DFT results

- Ge-doped Σ5 (310)[001] symmetric tilt grain boundary of bcc Mo, area per solute atom of 0.78 nm²: r2SCAN (remark: this method missed its lab check) segregation energy from a substitutional site in bulk Mo (negative if bound) (most stable site) -0.63 eV